Calculated properties

[LAK ΔSCF on r²SCAN geometries] metal-insulator-metal stack (amorphous HfO2, TiN(001) electrodes), Ti atom (bonded to 6 N at 2.08 to 2.22 Å; bonded to the added N; in the electrode's outer plane) at interstitial N (2.2 Å into the amorphous HfO2 from the electrode's outer plane) in a stack (remark: atoms' shifts narrowly missed their lab check; one small model of the interface; the stack has a lower, rebuilt form; includes a wider rearrangement of the stack): Ti 2p core-level shift relative to the same atom in the defect-free structure = 0.28 eV
[ωB97M-V/SMD//B3LYP-D4] the aqueous cleavage of the Ge-O bond of Ge(SiH3)3-OH (a cluster model of SiGe) by HCl, 3 further explicit waters, etchant at 1 mol/L, its parts already together, associative path (remark: this method missed its lab check): ΔEel(separated reactants → reactant complex) = -44.9 kJ mol⁻¹, electronic energy of the first saddle point (Ge–Cl bond formation) measured from the separated reactants = -42.1 kJ mol⁻¹, electronic energy of the adduct intermediate relative to the separated reactants = -71.9 kJ mol⁻¹, ΔE_elec of the product complex vs. separated reactants = -75.6 kJ mol⁻¹
[binary-encounter-Bethe (BEB) theory on G0W0 levels//ωB97X-D3(BJ)] gaseous Ni(dmap), name: (1-dimethylamino-2-propoxo)nickel (remark: not checked against measurements): maximum total electron-impact ionization cross section = 23.9 Å², energy of the electron-impact ionisation cross-section maximum = 84 eV
[HSE06-D3(BJ)//r²SCAN+rVV10 with a ωB97M-V cluster correction] α-cristobalite SiO2(101) with 4.9 single silanols per nm², reaction O-SiH3* + Me2NNH2 → O-SiH2(NHNMe2)* + H2 (co-reactant's ligand exchange; following O-H* + SiH3(NiPr2) → O-SiH3* + HNiPr2; the grafted Si is bonded to one O of the surface), 1.63 nm² cell (remark: r2SCAN+rVV10 missed its lab check on barriers): ΔE‡ relative to the adsorbed reactants = 1.66 eV, energy of the transition state with respect to the infinitely separated reactants = 0.73 eV, reverse activation barrier Ea,r with respect to the adsorbed products = 1.66 eV
[r2SCAN meta-GGA] a-InGaZnO4 model prepared by cooling at 3 K/ps, metal atom (of those within 4 Å) whose 1s level changes most at an O vacancy (charge +2) (remark: such values missed their lab check; a learned potential made the glass; some sites include a lasting rearrangement of the glass): mean absolute ⁶⁷Zn quadrupolar coupling constant C_Q over 12 sites where that atom is Zn = 36.8 MHz, ⁶⁷Zn NMR quadrupolar coupling magnitude abs(C_Q), lowest of 12 Zn sites = 19.8 MHz, maximum magnitude of the ⁶⁷Zn quadrupolar coupling constant C_Q over 12 sites where that atom is Zn = 54.8 MHz, spread (1 s.d.) in the absolute value of the nuclear quadrupole coupling constant C_Q of ⁶⁷Zn among 12 sites where the atom is zinc = 12.8 MHz, mean absolute value of C_Q(Zn-67) over the 8 sites bonded to 4 O = 29.2 MHz
[optB88-vdW//rev-vdW-DF2] HI on Ru(0001) with 1.3 hfac nm⁻² preadsorbed, 1.59 nm² cell, hfac: hexafluoroacetylacetonate (remark: the same calculation in rev-vdW-DF2 missed its lab check on clean surfaces): binding energy to the surface (negative if bound) = -1.01 eV
[harmonic transition-state theory on r²SCAN+rVV10//rev-vdW-DF2] the reaction CHCC* → CHC* + C* on Hf/N-terminated HfN(100) (remark: the same calculation in rev-vdW-DF2 missed its lab check on barriers; the barrier may be too low, as DFT didn't follow the whole path; a much lower path may exist): log10(kf/s⁻¹) at 200 °C = -8.7, log10(kf/s⁻¹) at 300 °C = -4.9, log10(kf/s⁻¹) at 400 °C = -2.3, log10(k_rev/s⁻¹) at 300 °C, per site at unit coverages = 4.1
[r²SCAN on HSE06 geometries] monoclinic HfO2 (P21/c), W on Hf's site next to Y on Hf's site, charge 0, spin 1/2, about C1 symmetry, nucleus: O with 1 W at 1.96 Å, 1 Hf at 2.04 Å and 1 Y at 2.19 Å, 1.96 Å from the atom with the most spin: ¹⁷O quadrupole coupling constant = -2.93 MHz, Voronoi spin population of the atom = 0.027 electrons
[DD-PBE0 on HSE06 geometries] diamond cubic silicon (No. 227), Ga_Si-Au_Si associate, charge -1, spin 1/2, about Cs symmetry, nucleus: Si with 4 Si at 2.35 to 2.37 Å, 2.36 Å from the atom with the most spin, mean of 2 alike (remark: the isotropic part lacks core polarization): Fermi-contact hyperfine coupling a for silicon-29 = -15.7 MHz, anisotropic ²⁹Si hyperfine constant b (A∥ = a + 2b) = -3.66 MHz
[HISS] monoclinic gallium(III) oxide, P_O, on the O site with 3 Ga neighbours at a mean 1.87 Å, net spin 1 μB at charge +2 and 0 μB at charge +1, in a metastable form at charge +2 (remark: one charge is never the lowest (negative U); such barriers missed their lab check, and real ones can be far lower): classical barrier for electron capture at charge state +2 (configuration-coordinate diagram) = 1.06 eV, Eb (Marcus), electron capture, q = +2 = 1.35 eV
[HSE06 hybrid DFT] near-interface W_Si in the SiO2/Si3N4 system, 1.2 Å into the amorphous SiO2 from interface 2, at a site bonded to 1 N + 3 O (remark: one site in one model): total spin magnetisation in charge state -2 = 0.00 μB, closest-neighbor bond length of the W atom, to N, charge state -2 = 1.721 angstrom, IAO atomic charge of W for the defect in charge state -2 = 1.49 e
[ωB97M-V with measured sublimation enthalpies and rev-vdW-DF2's formation energy of the solid] reaction 5 Mo(N(CH3)2)4(g) + 3 SiH4(g) → Mo5Si3(s) + 16 HN(CH3)2(g) + 4 CH3NCH2(g) (remark: this method missed its lab check): reaction enthalpy at 298 K = -11.42 eV
[LAK on r²SCAN geometries] amorphous Ga-Zn oxide (Ga:Zn = 2:1), O atom (bonded to 2 Ga and 1 Zn at 1.82 to 2.02 Å), defect-free, quenched sample 3 (remark: such values missed their lab check; a learned potential made the glass): ¹⁷O quadrupolar coupling constant C_Q = 3.74 MHz
[RPBE on r²SCAN geometries] V at an Ta site in a-Ir45Ta55, mean over sites (remark: not checked against measurements; a learned potential made the glass; only 2 sites gave a value; sites were chosen for an easy hop of the host's atom): binding energy to a neighboring Ta vacancy (positive = attractive) = -0.59 eV, hopping barrier to a neighbouring vacant Ta site = 0.67 eV
[RPBE//r²SCAN+rVV10] ScF3(100) at its sixfold site, reaction Sc(CO)* + 3 F* → Sc vacancy + ScF3(CO)(g) at a top Sc atom (originally bonded to 6 F), 1.62 nm² cell (remark: not checked against measurements; a state may be metastable; includes a rearrangement of the surface; the vacancy's form may be peculiar to r2SCAN+rVV10): energy cost of releasing the etch product from the surface into the gas phase = 3.62 eV
[DD-r²SCAN] zinc-blende Si0.5Ge0.5 (No. 216), Tc_Si, an ordered alloy, in its lowest form at each charge (remark: not checked against measurements): isotropic elastic dipole in charge state +1 with the Fermi level at the VBM (positive for lattice expansion) = 2.6 eV